{"formula": "Sc2NiPtPd2ZnCd", "sg": "I212121", "xc": "MACE-MPA-0 (machine-learned potential)", "Hill shear modulus [GPa]": 39.59, "polycrystalline Young's modulus (Hill) [GPa]": 107.0, "highest Γ-point phonon frequency of the simulation cell [cm⁻¹]": 236.1, "energy of mixing ΔE_mix (reference states: Sc₂Pt₂Pd₂ZnCd and Sc₂Ni₂Pd₂ZnCd, both in space group P-4m2) [meV per atom]": 4.227, "ν_VRH": 0.352, "longitudinal acoustic velocity (polycrystalline average) [km/s]": 4.315}
{"formula": "Hf₃ZrC₂Sn₂", "sg": "P3m1", "xc": "PET-MAD-S 1.6 (machine-learned potential)", "Hill shear modulus [GPa]": 86.28, "polycrystalline Young's modulus (Hill) [GPa]": 207.9, "stiffness matrix element C11 [GPa]": 224.1, "stiffness matrix element C12 [GPa]": 51.12, "stiffness matrix element C13 [GPa]": 72.56, "stiffness matrix element C33 [GPa]": 216.9}
{"formula": "LaBrI₂", "sg": "Cmcm", "xc": "MACE-MPA-0+D3(BJ) (machine-learned potential)", "Hill shear modulus [GPa]": 6.95, "polycrystalline Young's modulus (Hill) [GPa]": 18.03, "ν_VRH": 0.297}
{"formula": "Ag₅F₃Br₂", "sg": "C2/m", "xc": "DFT-r2SCAN", "Hill shear modulus [GPa]": 4.34, "polycrystalline Young's modulus (Hill) [GPa]": 12.63, "ν_VRH": 0.456, "longitudinal acoustic velocity (polycrystalline average) [km/s]": 2.802, "polycrystalline transverse sound velocity [km/s]": 0.795}
{"formula": "magnesium calcium oxide MgCaO₂", "sg": "Pmmn", "xc": "rigid-ion Morse (force field)", "Hill shear modulus [GPa]": 72.68, "polycrystalline Young's modulus (Hill) [GPa]": 185.2, "ν_VRH": 0.274, "longitudinal acoustic velocity (polycrystalline average) [km/s]": 8.242, "polycrystalline transverse sound velocity [km/s]": 4.599, "Debye temperature ΘD from the average sound velocity [K]": 672.6}
{"formula": "KLaZr2O6", "sg": "C2/m", "xc": "MACE-MPA-0+D3(BJ) (machine-learned potential)", "Hill shear modulus [GPa]": 30.93, "polycrystalline Young's modulus (Hill) [GPa]": 81.56, "ν_VRH": 0.319, "longitudinal acoustic velocity (polycrystalline average) [km/s]": 5.399, "polycrystalline transverse sound velocity [km/s]": 2.786, "Debye temperature ΘD from the average sound velocity [K]": 347.9}
{"formula": "W4C3Si", "sg": "P63/mmc", "xc": "MACE-MPA-0 (machine-learned potential)", "Hill shear modulus [GPa]": 80.20, "polycrystalline Young's modulus (Hill) [GPa]": 219.4, "stiffness matrix element C11 [GPa]": 383.2, "stiffness matrix element C12 [GPa]": 188.9, "stiffness matrix element C13 [GPa]": 237.7, "stiffness matrix element C33 [GPa]": 400.9}
{"formula": "intermetallic Fe₂Pt₅Ni₃", "sg": "C2/m", "xc": "EAM (force field)", "Hill shear modulus [GPa]": 53.99, "polycrystalline Young's modulus (Hill) [GPa]": 149.3, "highest Γ-point phonon frequency of the simulation cell [cm⁻¹]": 241.8, "ν_VRH": 0.383, "longitudinal acoustic velocity (polycrystalline average) [km/s]": 4.145, "polycrystalline transverse sound velocity [km/s]": 1.807}
{"formula": "Mn2CoNi12", "sg": "C2/m", "xc": "MEAM (force field)", "Hill shear modulus [GPa]": 82.59, "polycrystalline Young's modulus (Hill) [GPa]": 215.2, "highest Γ-point phonon frequency of the simulation cell [cm⁻¹]": 297.7, "energy of mixing ΔE_mix (reference states: CoNi₄ and MnNi₄, both in space group R-3m) [meV per atom]": -9.058, "ν_VRH": 0.303, "longitudinal acoustic velocity (polycrystalline average) [km/s]": 5.792}
{"formula": "Pd5Au2Sb", "sg": "I4/mmm", "xc": "PET-OMat-S (machine-learned potential)", "Hill shear modulus [GPa]": 34.35, "polycrystalline Young's modulus (Hill) [GPa]": 95.59, "stiffness matrix element C11 [GPa]": 187.9, "stiffness matrix element C12 [GPa]": 108.6, "stiffness matrix element C13 [GPa]": 141.0, "stiffness matrix element C33 [GPa]": 169.0}
{"formula": "aluminum niobium carbide Al₂Nb₂C₃", "sg": "C2/m", "xc": "PET-OMAD-S (machine-learned potential)", "Hill shear modulus [GPa]": 87.26, "polycrystalline Young's modulus (Hill) [GPa]": 225.0, "highest Γ-point phonon frequency of the simulation cell [cm⁻¹]": 703.4, "ν_VRH": 0.289, "longitudinal acoustic velocity (polycrystalline average) [km/s]": 7.229, "polycrystalline transverse sound velocity [km/s]": 3.938}
{"formula": "Ba2TiSnO6", "sg": "Fm-3m", "xc": "DFT-HSE06", "Hill shear modulus [GPa]": 109.0, "polycrystalline Young's modulus (Hill) [GPa]": 270.2, "energy of mixing ΔE_mix (reference states: BaTiO₃ and BaSnO₃, both in space group P4mm) [meV per atom]": -2.487, "ν_VRH": 0.239, "longitudinal acoustic velocity (polycrystalline average) [km/s]": 6.878, "polycrystalline transverse sound velocity [km/s]": 4.026}
{"formula": "PdPtOCl₂", "sg": "C2/c", "xc": "MACE-MPA-0 (machine-learned potential)", "remark": "doubtful: it relaxed to a cell whose proportions differ from the given one's by over 8%", "Hill shear modulus [GPa]": 7.08, "polycrystalline Young's modulus (Hill) [GPa]": 18.96, "highest Γ-point phonon frequency of the simulation cell [cm⁻¹]": 358.1, "energy of mixing ΔE_mix (reference states: Pd₂OCl₂ and Pt₂OCl₂, both in space group I41/amd) [meV per atom]": -3.293, "ν_VRH": 0.340, "longitudinal acoustic velocity (polycrystalline average) [km/s]": 2.235}
{"formula": "intermetallic NaSrBi", "sg": "P-62m", "xc": "PET-OMAD-S (machine-learned potential)", "Hill shear modulus [GPa]": 18.92, "polycrystalline Young's modulus (Hill) [GPa]": 45.78, "stiffness matrix element C11 [GPa]": 46.41, "stiffness matrix element C12 [GPa]": 13.55, "stiffness matrix element C13 [GPa]": 16.13, "stiffness matrix element C33 [GPa]": 53.28}
{"formula": "cesium lead iodide CsPbI₃", "sg": "Cmcm", "xc": "DFT-PBEsol", "Hill shear modulus [GPa]": 6.42, "polycrystalline Young's modulus (Hill) [GPa]": 16.85, "ν_VRH": 0.313, "longitudinal acoustic velocity (polycrystalline average) [km/s]": 2.090, "polycrystalline transverse sound velocity [km/s]": 1.090, "Debye temperature ΘD from the average sound velocity [K]": 102.6}
{"formula": "lithium tin oxide Li₄SnO₄", "sg": "Cmcm", "xc": "rigid-ion Morse (force field)", "Hill shear modulus [GPa]": 36.70, "polycrystalline Young's modulus (Hill) [GPa]": 97.67, "highest Γ-point phonon frequency of the simulation cell [cm⁻¹]": 763.8, "ν_VRH": 0.331, "longitudinal acoustic velocity (polycrystalline average) [km/s]": 6.277, "polycrystalline transverse sound velocity [km/s]": 3.156}